Calculated properties

Q: What does MACE-MPA-0 (machine-learned potential) give for ordered VSSe$_{0.5}$Te$_{0.5}$ [P3m1, No. 156] (remark: doubtful: it includes the strain energy of another functional's geometry)?
A: The E$_{form}$ is -0.66 eV/atom.